First-principles data

N2H4 adsorbed on Ir(111) precovered with 2.9 CH2CHCH2 per nm² (1.03 nm² cell) was studied in rev-vdW-DF2, where its minimum adsorbate–surface N–Ir distance equals 2.14 Å, its intramolecular N–H bond length of the adsorbed species equals 1.03 Å and its N–N bond length in the adsorbate equals 1.45 Å.